DFT results

When Ga2InSc2N5 [Immm] (keeping the Sc2InAl2N5 lattice) is calculated with vdW-DF-cx, the computed band gap is 1.25 eV.
When YPd3Ge [P4mm] (+3% biaxial strain in the (001) plane) is calculated with PBE, the density of states within about 0.2 eV of the Fermi level is 0.580 states/eV per atom, the energy relative to the unstrained cell is 9.862 meV/atom and the mean in-plane stress, positive in tension is 2.688 GPa.
When Al3Zr3C5 [P63/mmc] is calculated with rSCAN (remark: doubtful: it includes the strain energy of another functional's geometry), the formation energy is -0.76 eV/atom.
When GaBSb2 [P-6m2] is calculated with rVV10, the formation energy is 0.88 eV/atom.